{"compound": "α-alumina", "system": "defect pair of a zirconium atom occupying an aluminum lattice site and a calcium atom occupying an aluminum lattice site, charge +2, spin 1, about C1 symmetry, nucleus: Al with 6 O at 1.79 to 2.16 Å, 2.16 Å from the atom with the most spin", "method": "DD-PBE0 on HSE06 geometries", "²⁷Al CQ [MHz]": -7.07, "atomic spin population (Voronoi partitioning) [electrons]": -0.008}
{"compound": "aluminum nitride", "system": "defect pair of a germanium atom occupying an aluminum lattice site and a germanium atom occupying an aluminum lattice site, charge +1, spin 1/2, about Cs symmetry, nucleus: Al with 4 N at 1.88 to 1.90 Å, 6.23 Å from the atom with the most spin, mean of 2 alike", "method": "DD-PBE0 on HSE06 geometries", "remark": "this charge is never the stable one", "²⁷Al CQ [MHz]": 1.85, "atomic spin population (Voronoi partitioning) [electrons]": 0.003}